DFT results

| Compound | Space group | System | Method | Remark | Result |
|---|---|---|---|---|---|
| amorphous In-Ga-Zn oxide (In:Ga:Zn = 2:3:1) | - | O atom (bonded to 3 Ga; 3.90 Å from the defect) at an O vacancy (charge +2; the missing O was bonded to 1 In and 2 Ga; nearest metals In at 2.2 Å, Ga at 2.2 Å, Ga at 2.3 Å, In at 3.4 Å and Zn at 3.4 Å) | r²SCAN | such values missed their lab check; a learned potential made the glass | quadrupole coupling C_Q of ¹⁷O 5.41 MHz; field-gradient asymmetry η 0.36 |
| quartz (silicon dioxide) | P3221, No. 154 | O_i-Zr_Si pair, charge +2, spin 1, about C1 symmetry, nucleus: O with 2 Si at 1.62 Å, 2.85 Å from the atom with the most spin | HSE | - | principal ¹⁷O hyperfine value (smallest in size) -1.04 MHz; principal ¹⁷O hyperfine value (middle in size) -1.09 MHz; principal ¹⁷O hyperfine value (largest in size) -4.36 MHz; core-polarization part of the isotropic ¹⁷O hyperfine coupling 0.63 MHz |
| the reaction MoCp(CO)2* → Mo(CO)2* + (Cp)* on Mo(110) | - | - | r2SCAN+rVV10//rev-vdW-DF2 | this method puts whole depositions too far uphill | reaction energy (each species adsorbed separately) 0.62 eV |
| amorphous In-Zn oxide (In:Zn = 5:1) | - | In atom (bonded to 5 O; to 6 O without the defect; 2.44 Å from the defect) at interstitial H (charge -1; as a hydroxyl; nearest metals In at 2.4 Å, In at 2.7 Å, In at 2.7 Å, In at 2.7 Å and In at 2.8 Å) | LAK on r2SCAN geometries | such values missed their lab check, which had only other elements; a learned potential made the glass; it may ionize in a larger cell; metals trap two of the electrons, and in HSE06 such forms are almost never as stable as charge +1 | quadrupole coupling C_Q of ¹¹⁵In -269 MHz |
| 4H-SiC substrate with its polar faces covered by nitrided SiO2 | - | Si atom (bonded to 4 O at 1.61 to 1.64 Å; 6.1 Å into the amorphous SiO2 from the interface at the Si face (0001) of 4H-SiC) in a stack | HSE | one small model of the interface | intrinsic-atomic-orbital (IAO) charge of Si (ground state) 1.85 e |
| 4H-silicon carbide | - | Va_C-F_C pair, 4H polytype, charge 0, spin 1/2, on the quasi-cubic site of C and the quasi-cubic site of C, about C1 symmetry, nucleus: Si with 4 C at 1.87 to 1.89 Å, 2.9 Å from the atom with the most spin | r2SCAN on HSE06 geometries | - | net spin on the atom (in its Voronoi cell) 0.024 electrons |
| Mo + Ir system (two neutral atoms in free space) | - | lowest state found, impact parameter b = 0, vs. E_cm | scalar-relativistic MP2 | not checked against measurements; lacks spin-orbit coupling, which matters here; far from CCSD(T), as second order isn't enough | distance of closest approach (at 1 eV) 1.641 Å; distance of closest approach (at 3 eV) 1.603 Å; distance of closest approach (at 10 eV) 1.514 Å |
| bilayer 3R-WSe2 with stacking sequence AbA-BcB from bottom to top | - | 4 GPa out-of-plane compression, bottom-to-top site notation, anions capitalized | HSE06 on r2SCAN+rVV10 geometries | not checked against measurements | valence band maximum relative to the vacuum above (at Γ) -5.186 eV; share of the valence band maximum on layer 1 from the bottom 46 %; share of the valence band maximum on layer 2 from the bottom 54 %; conduction band minimum relative to the vacuum above (at K) -3.607 eV; share of the conduction band minimum on layer 1 from the bottom 100 %; share of the conduction band minimum on layer 2 from the bottom 0.00 % |
| amorphous In-Ga-Zn oxide (In:Ga:Zn = 3:1:2) | - | O atom (bonded to 2 In and 1 Ga; 2.88 Å from the defect) at interstitial H (charge -1; as H on metal; nearest metals Zn at 1.7 Å, In at 1.9 Å, Ga at 2.4 Å, Zn at 3.2 Å and In at 3.3 Å) | r²SCAN | not checked against measurements; a learned potential made the glass; usually not the lowest form at this charge; without the cell's charged background, about 0.2 eV higher per unit of positive charge; with the core hole its sign may differ | initial-state O 1s binding-energy shift (relative to its element's mean in the defect-free film) -0.01 eV; initial-state O 1s binding-energy shift (relative to the same atom without the defect) -0.10 eV |
| Ru(PF3)3* on Ru(0001) | - | - | r2SCAN+rVV10//rev-vdW-DF2 | the same calculation in rev-vdW-DF2 missed its lab check; some starts fell apart, so it may be short-lived | formation energy (against Ru(s), HF(g), PH3(g) and H2(g)) -8.64 eV |
| a free-standing (112) film of 8 cation layers cut from tetragonal (P42/nmc) HfO2 | - | indexed on a 3.6 × 3.6 × 5.2 Å cell, with 4 H2O taken up on each face per 36 Å² cell | r2SCAN on r2SCAN+rVV10 geometries | the same calculation in r2SCAN+rVV10 missed its lab check; it may have no barrier to the lower form; only metastable | surface energy (mean of both faces, relative to the crystal and free H2O at 0 K) -0.61 J/m2; energy change from the bare film (per H2O taken up, negative if favorable) -1.385 eV |
| α-AlF3(01-12) with one added AlF3 unit | - | ligand transfer F* + SiCl(CH3)3 → Cl* + SiF(CH3)3, which hands Cl to the added Al atom (originally bonded to 5 F), 1.92 nm² cell | ωB97M-V//r2SCAN+rVV10 | not checked against measurements | adsorption energy before reaction (negative if bound) -1.13 eV; reaction energy (from the separated reactants to the separated products) -0.09 eV; reaction energy (from the separated reactants to the adsorbed products, before desorption) -0.74 eV; desorption energy of the gaseous product 0.65 eV |
| MgF2 surface with (110) orientation | - | reaction Mg(CO)2* + 2 F* → Mg vacancy + MgF2(CO)2(g) at a top Mg atom (originally bonded to 5 F), 1.58 nm^2 surface supercell | ωB97M-V//r2SCAN+rVV10 | not checked against measurements; a state may be metastable | desorption energy of the etch product 4.04 eV |
| Cu2O(100) with a bridging OH density of 5.6 nm⁻², as a model of the native oxide on Cu | - | reaction TiCl4 → TiCl3* + Cl* (with one of the surface's OH pulled off it and onto the Ti, so that the unit has no bond to the surface), 1.43 nm² slab cell, gas phase at 10 Pa | transition-state theory on optB88-vdW//r2SCAN+rVV10 | r2SCAN+rVV10 missed its lab check on sticking probabilities; a product has no bond to the surface, and might desorb; includes a rearrangement of the surface; the product can fall back, so it assumes a further step that takes 1 s | log10 of the net rate per site in s⁻¹, ignoring competing reactions (150 °C) 4.3; log10 of the net rate per site in s⁻¹, ignoring competing reactions (250 °C) 2.8; log10 of the net rate per site in s⁻¹, ignoring competing reactions (350 °C) 0.4; log10 of the net rate per site in s⁻¹, ignoring competing reactions (450 °C) -1.3 |
| (2×1)-reconstructed Si(001) slab with the remaining surface sites capped by H atoms | - | reaction B(CH3)3(g) → B(CH3)2* + CH3* (dissociative adsorption) at the two atoms of one dimer (bare Si and bare Si), slab area 2.36 nm² per cell | rev-vdW-DF2//r2SCAN+rVV10 | r2SCAN+rVV10 missed its lab check on barriers | activation barrier (from the adsorbed state) 0.12 eV; transition-state energy (relative to the separated reactants) -0.36 eV; reverse barrier 1.71 eV; overall barrier (largest rise from any state to a later one) 0.12 eV |
| W/1H-MoS2 monolayer with one upper-face S monovacancy (one W atom, no substrate) | - | - | HSE06+rVV10 on r2SCAN+rVV10 geometries | the same calculation in r2SCAN+rVV10 missed its lab check; a lower state that displaces an atom of the sheet isn't counted | binding energy (at its deepest site, against the free atom, positive if bound) 4.92 eV; energy relative to an adatom on the pristine sheet (at its deepest site) -3.09 eV |
| polar dissociation of an isolated RuH(CO)3 molecule to RuH(CO)2⁻ and CO⁺ by electron impact | - | - | PBE0-D3(BJ)//ωB97X-D3(BJ) | not checked against measurements | thermochemical threshold energy at 0 K 14.03 eV |
| low-density a-InGaZnO4 (ρ = 4.75 g/cm³) | - | O atom (bonded to 1 In, 1 Ga and 1 Zn; 3.04 Å from the defect) at an O vacancy holding two H (charge 0; as two H on metals; the missing O was bonded to 2 In and 1 Zn; nearest metals In at 2.1 Å, In at 2.5 Å, Zn at 2.5 Å, Zn at 2.6 Å and Zn at 3.7 Å) | HSE06 on r2SCAN geometries | such values missed their lab check; a learned potential made the glass | quadrupole coupling C_Q of ¹⁷O 5.87 MHz |
| N on O's site in amorphous Ga2O3 | - | at an O site originally bonded to Ga at 1.86 Å, Ga at 1.90 Å, Ga at 1.92 Å | HSE06 (relaxed in HSE06) | a learned potential made the glass; not checked against measurements, and a related check on crystals missed; the RPA puts such levels lower in energy; one site in one model | transition level below conduction band (+1/-1) 1.45 eV |
| Hf3Sb | I-4, No. 82 | after r2SCAN structural relaxation | LAK + Boltzmann transport with a constant mean free path | not checked against measurements | transverse orbital magnetoresistance Δρ/ρ (averaged over three axes, with field times mean free path at 100 T nm) 2.5 %; transverse orbital magnetoresistance Δρ/ρ (averaged over three axes, with field times mean free path at 1000 T nm) 64 %; longitudinal orbital magnetoresistance Δρ/ρ (averaged over three axes, with field times mean free path at 100 T nm) 1.1 %; longitudinal orbital magnetoresistance Δρ/ρ (averaged over three axes, with field times mean free path at 1000 T nm) 23 % |
| iridium | Fm-3m, No. 225 | unsupported (111) film with a thickness of 4 nm, made, 18-atomic-layer film with current flowing along [1-21] at 300 K | PBEsol on rescaled r2SCAN geometries | not checked against measurements; a lower magnetic state may have been missed | ballistic conductance per width (Fermi level shifted by -0.2 eV) 86.6 G₀/nm; ballistic conductance per width (Fermi level shifted by -0.1 eV) 87.6 G₀/nm; ballistic conductance per width (Fermi level shifted by +0.1 eV) 85.7 G₀/nm; ballistic conductance per width (Fermi level shifted by +0.2 eV) 86.9 G₀/nm |
| aqueous cleavage of the Si-O bond of SiF3-OSi(CH3)3 (a cluster model of a silylated oxide or low-k film) by water (helped by H3PO4) | - | with 3 extra explicit water molecules and 1 M etchant, via an associative route | PBE0-D3(BJ)/SMD//B3LYP-D4 | this method missed its lab check | Gibbs energy of the reactant complex relative to the separated reactants (25 °C) 30.3 kJ/mol; Gibbs energy of the first transition state relative to the separated reactants (Si-O forms, 25 °C) 48.8 kJ/mol; Gibbs energy of the first intermediate relative to the separated reactants (adduct, 25 °C) 25.1 kJ/mol; Gibbs energy of the second intermediate relative to the separated reactants (adduct, 25 °C) 22.4 kJ/mol; Gibbs energy of the third transition state relative to the separated reactants (H transfer, 25 °C) 43.9 kJ/mol; Gibbs energy of the third intermediate relative to the separated reactants (adduct, 25 °C) 43.2 kJ/mol |
| antipolar orthorhombic Pbca Hf0.5Zr0.5O2 with cation fractions of 3.12% lanthanum and 3.12% tantalum | - | zero stress, one Hf15Zr15LaTaO64 special quasirandom structure (SQS) | r2SCAN+rVV10 | not checked against measurements | calculated band gap (counting any defect levels) 4.14 eV |
| gaseous RhCp(CO)(PH3) | - | name: carbonyl(cyclopentadienyl)(phosphine)rhodium | binary-encounter-Bethe (BEB) theory on Hartree-Fock orbitals with an ωB97M-V threshold | not checked against measurements; Hartree-Fock's electronic state may differ from DFT's | total electron-impact ionization cross section at 8 eV 0.263 Å²; total electron-impact ionization cross section at 10 eV 0.924 Å²; total electron-impact ionization cross section at 12 eV 2.05 Å²; total electron-impact ionization cross section at 15 eV 4.10 Å²; total electron-impact ionization cross section at 20 eV 8.71 Å²; total electron-impact ionization cross section at 30 eV 15.8 Å² |
| surface reaction c-C6(ads) → chain-C6(ads) on TaSi2(10-12) with Si termination | - | chain-C6: a chain of bare carbon atoms, ring-C6: a ring of bare carbon atoms | harmonic transition-state theory on RPBE//rev-vdW-DF2 | the surface itself rearranges | log10 of the forward rate constant in s⁻¹ (200 °C) 7.2; log10 of the forward rate constant in s⁻¹ (300 °C) 8.3; log10 of the forward rate constant in s⁻¹ (400 °C) 9.1; log10 of the backward rate constant in s⁻¹ (300 °C) -0.1 |
| polar orthorhombic (Pca21) Hf0.5Zr0.5O2 with Er on 6.25% of the cation sites and compensating vacancies on 1.56% of the O sites | - | (111) film at 0% biaxial strain, one quasi-random Hf15Zr15Er2O63 cell, single domain, axis 1 the long one and 3 along the polarization as counted from fluorite | GGA-PBEsol | not checked against measurements | piezoelectric constant e33 -1.23 C/m²; piezoelectric constant e31 -1.19 C/m²; piezoelectric constant e32 -1.44 C/m²; piezoelectric constant e15 -0.17 C/m²; piezoelectric constant e24 0.71 C/m² |
| scission of SiCl4* into SiCl3* and Cl* on the (100) face of the δ phase of Ni2Si terminated by Ni (axes b < a < c) | - | - | optB88-vdW//rev-vdW-DF2 | the same calculation in rev-vdW-DF2 missed its lab check; the saddle is mainly another motion than the bond's breaking | activation barrier from the adsorbed reactant 0.44 eV; energy of the transition state relative to the gas-phase reactant -0.55 eV |
| amorphous ternary oxide containing gallium and zinc in a mole ratio of 2 to 1 | - | O atom (bonded to 2 Ga and 1 Zn at 1.85 to 1.96 Å), quenched structure 2, no defects | r²SCAN | such values missed their lab check; a learned potential made the glass | quadrupole coupling C_Q of ¹⁷O 5.73 MHz; field-gradient asymmetry η 0.55 |
| amorphous ternary oxide containing indium and gallium in a mole ratio of 2 to 1 | - | O atom (bonded to 3 In and 1 Ga at 1.88 to 2.35 Å) (the lower in coupling of 2 such), quenched structure 2, no defects | LAK on r2SCAN geometries | such values missed their lab check; a learned potential made the glass | quadrupole coupling C_Q of ¹⁷O -1.54 MHz |
| Co/Si-terminated CoSi(100) with one Si atom in the outermost plane replaced by I | - | I moves off-site on relaxation | BEEF-vdW on rescaled rev-vdW-DF2 geometries | the same calculation in rev-vdW-DF2 missed its lab check on pure metals | segregation energy (from the like site 4.4 Å deep, negative if this site is favored) -5.79 eV |
| Ti_In with added H near the a-HfO2/a-In2O3 interface | - | a-In2O3 side of interface 1, d = 3.0 Å | HSE | one site in one model; not checked against measurements | passivation reaction energy (negative if exothermic) exchanging atoms with H2 molecules (Fermi level at mid-gap of amorphous In2O3) -2.16 eV |
| HfF4(100) plus one HfF4 unit | - | ligand transfer F* + SiHCl(CH3)2 → Cl* + SiHF(CH3)2, which hands Cl to the added Hf atom (originally bonded to 6 F), 1.52 nm^2 surface supercell | ωB97M-V//r2SCAN+rVV10 | r2SCAN+rVV10 missed its lab check on barriers | activation barrier (from the adsorbed state) 0.73 eV; transition-state energy (relative to the separated reactants) -0.04 eV; reverse barrier (from the adsorbed products) 0.89 eV; overall barrier (largest rise from any state to a later one, desorption included) 0.79 eV |